Calculated properties

Hf2Si2O5N2 with an amorphous structure, reaction Si-O + HBr → Si-Br + H-O of one molecule with one Si-O bond, single 1.64 Å bond picked for low TS energy, attacked Si 4-fold coordinated by O, leaving O 2-fold coordinated by Si, bond angle at that O 135° by PBE0-D3(BJ) on r2SCAN+rVV10 geometries (remark: a learned potential made the glass; the molecule splits at another bond first) -> computed gap of the cell at Γ (in the product) 4.97 eV
InGaZnO4 with an amorphous structure, reaction Ga-O + H2O → Ga-OH + H-O of one molecule with one Ga-O bond, at one 1.84 Å bond picked for a low transition state and for a low product, with the attacked Ga bonded to 4 O, and the leaving O to 2 Ga and 1 Zn at angles of 111° and 123° to the bond by PBE0-D3(BJ) on r2SCAN+rVV10 geometries (remark: a learned potential made the glass) -> computed gap of the cell at Γ (before the molecule comes) 3.34 eV
amorphous La2Si2O7, reaction La-O + CH3OH → La-OCH3 + H-O of one molecule with one La-O bond, at one 2.51 Å bond picked as typical, with the attacked La bonded to 7 O, and the leaving O to 1 Si and 2 La at angles of 97° and 136° to the bond by PBE0-D3(BJ) on r2SCAN+rVV10 geometries (remark: a learned potential made the glass; the molecule falls apart with no barrier) -> computed gap of the cell at Γ (in the product) 6.83 eV
GeO2 with an amorphous structure, reaction Ge-O + NH3 → Ge-NH2 + H-O of one molecule with one Ge-O bond, single typical site: bond length 1.77 Å, Ge under attack with 4 O neighbors, departing O with 2 Ge neighbors and a bond angle of 113° by PBE0-D3(BJ) on r2SCAN+rVV10 geometries (remark: a learned potential made the glass; the attacked bond doesn't fully break) -> computed gap of the cell at Γ (at the transition state) 4.37 eV, computed gap of the cell at Γ (in the product) 5.19 eV
ZnSnO3 with an amorphous structure, reaction Sn-O + H2O → Sn-OH + H-O of one molecule with one Sn-O bond, one Sn–O bond (2.02 Å, chosen for a low saddle-point energy), Sn under attack 5-fold coordinated by O, leaving O shared by 1 Zn and 2 Sn at 117° and 141° to the bond by PBE0-D3(BJ) on r2SCAN+rVV10 geometries (remark: a learned potential made the glass) -> computed gap of the cell at Γ (before the molecule comes) 3.13 eV, computed gap of the cell at Γ (with the molecule beside it, before it reacts) 3.22 eV, computed gap of the cell at Γ (at the transition state) 3.17 eV, computed gap of the cell at Γ (in the product) 3.16 eV
LaAlO3 with an amorphous structure, reaction La-O + HCl → La-Cl + H-O of one molecule with one La-O bond, single typical site, bond length 2.67 Å, first shell of target La: 7 O, of leaving O: 1 Al and 3 La, angles to the bond at O: 100°, 102°, 103° by r2SCAN+rVV10 (remark: a learned potential made the glass; the molecule falls apart with no barrier) -> computed gap of the cell at Γ (in the product) 4.06 eV
Nb2O5 with an amorphous structure, reaction Nb-O + H2 → Nb-H + H-O of one molecule with one Nb-O bond, single typical site: bond length 1.86 Å, Nb under attack with 6 O neighbors, departing O with 2 Nb neighbors and a bond angle of 145° by PBE0-D3(BJ) on r2SCAN+rVV10 geometries (remark: a learned potential made the glass) -> computed gap of the cell at Γ (before the molecule comes) 5.09 eV, computed gap of the cell at Γ (with the molecule beside it, before it reacts) 5.10 eV
Si4O5N2 with an amorphous structure, reaction Si-O + HBr → Si-Br + H-O of one molecule with one Si-O bond, one representative site, d(Si–O) = 1.64 Å, ∠Si–O–Si = 117°, attacked Si bound to 3 O + 1 N, leaving O to 2 Si by PBE0-D3(BJ) on r2SCAN+rVV10 geometries (remark: a learned potential made the glass) -> computed gap of the cell at Γ (before the molecule comes) 5.80 eV, computed gap of the cell at Γ (with the molecule beside it, before it reacts) 5.78 eV, computed gap of the cell at Γ (at the transition state) 5.74 eV, computed gap of the cell at Γ (in the product) 5.86 eV